Crystal  Symmetry  Theory  Remark  Hill shear modulus [GPa]  Young's modulus (Voigt–Reuss–Hill average) [GPa]  Voigt-Reuss-Hill Poisson ratio ν$_{VRH}$  Polycrystalline longitudinal sound velocity [km/s]  S-wave velocity of the polycrystalline material [km/s]  θ$_D$ from the mean sound velocity [K]
orthorhombic Hg$_2$BeSTe$_2$  #44  PBEsol  doubtful  15.07  41.29  0.370  3.187  1.447  162.2